Calculations on PtZrSi2 (space group R-3m, #166) with AM05 yield a density of states N(E) averaged over approximately EF ± 0.2 eV of 0.224 states/eV per atom, a ⟨vF⟩ of 5.546 10⁵ m/s, a ħω_p (directional average) of 3.699 eV, an intraband plasma frequency ωp (E ∥ ab) of 3.553 eV, a c-axis Drude plasma frequency of 3.974 eV and a directionally averaged resistivity–mean free path product of 23.63 10⁻¹⁶ Ω m².